At the r2SCAN level, orthorhombic Au-Al compound AuAl (Cmcm, no. 63) shows an average DOS within approximately ±0.2 eV of the Fermi level of 0.247 states/eV per atom and an average v_F of 11.64 10⁵ m/s.
According to N12-SX, orthorhombic Bi2Al3P3S3 (Pmm2, no. 25) has a calculated minimum vertical band gap of 0.768 eV.
At the r2SCAN level, Hf3IrPdIn3 (P-6) (on the lattice of Ti3IrPdIn3) shows an average DOS within approximately ±0.2 eV of the Fermi level of 0.437 states/eV per atom.
At the rVV10 level, SnIn6Te10 (R-3m) (on the lattice of SnSb6Te10) shows an average DOS within approximately ±0.4 eV of the Fermi level of 0.430 states/eV per atom.
At the HSE06+D3(BJ) level, cubic phosphorus (Pa-3, no. 205) (at 4.5 GPa) (remark: doubtful) shows an average DOS within approximately ±0.4 eV of the Fermi level of 0.231 states/eV per atom.
At the HSE06 level, Sc2InO (R-3m) shows a Debye characteristic temperature from elastic data of 476.5 K.
According to HSE06, tetragonal lithium zinc aluminum selenide (LiZn2AlSe4) (I-4, no. 82) has a cell volume per atom of 23.0 Å^3/atom.
At the PET-OMat-S (machine-learned potential) level, Co3Zn2Ga (P-3m1) shows a formation energy of -0.11 eV atom⁻¹.
According to r2SCAN, tetragonal calcium gold arsenide (CaAuAs) (P4/nmm, no. 129) has a D_calc of 7.878 g/cc, an avg. NN distance r_NN of 2.893 angstrom, a length of lattice vector a of 4.293 angstrom, a c-axis length of 7.134 angstrom and a min. NN distance for Au of 2.824 angstrom.
According to EAM (force field), Mg2ZrCu (P4/mmm) has a bulk modulus B_0 of 98 GPa.
According to AM05, Mg3SSe2 (P3m1) has a calculated minimum vertical band gap of 2.781 eV.
At the PET-OMat-S (machine-learned potential) level, CdZn5STe3Se2 (Pm) (remark: without LO-TO splitting) shows a highest optical phonon frequency at Γ of 263 cm-1.